compound	system	theory	result
bare TiN(100)	reaction pyrrole → NC4H4* + H* (by N-H scission, with the H going to the surface's N), 1.16 nm² cell	r2SCAN+rVV10	H-N distance at the transition state (a bond that the reaction forms) 1.22 Å; N-H distance at the transition state (a bond that the reaction breaks) 1.37 Å; lower bound on the transition state's imaginary frequency 892 cm-1
β-Si₃N₄ (0001) surface with NH₂ and NH densities of 6.0 and 6.0 nm⁻², respectively	reaction N-Hf(NH2)2(NEtMe)* + NH3 → N-Hf(NH2)3* + HNEtMe (co-reactant's ligand exchange; following N-H* + Hf(NEtMe)4 → N-Hf(NEtMe)3* + HNEtMe and then N-Hf(NEtMe)3* + NH3 → N-Hf(NH2)(NEtMe)2* + HNEtMe and then N-Hf(NH2)(NEtMe)2* + NH3 → N-Hf(NH2)2(NEtMe)* + HNEtMe; the grafted Hf is bonded to one NH and one NH2 of the surface), A = 1.50 nm² per surface cell	r2SCAN+rVV10	H-N distance at the transition state (a bond that the reaction forms) 1.29 Å; Hf-N distance at the transition state (a bond that the reaction forms) 2.33 Å; N-H distance at the transition state (a bond that the reaction breaks) 1.31 Å; Hf-N distance at the transition state (a bond that the reaction breaks) 2.26 Å; lower bound on the transition state's imaginary frequency 1166 cm-1